Calculated properties

GaCuSSe (Ama2, no. 40)
functional: PBE
E − E(I212121 ordering): 39.76 meV atom⁻¹